DFT results

* SiWO₅ (space group I4mm, no. 107), external pressure of 6 GPa: GGA-PBE a-axis lattice constant 4.923 angstrom, lattice parameter c 8.389 angstrom, theoretical density 4.768 g cm⁻³, average nearest-neighbor distance 1.705 angstrom, minimum distance from Si to its nearest neighbors 1.674 angstrom, maximum first-shell Si–neighbour separation r_max 1.701 angstrom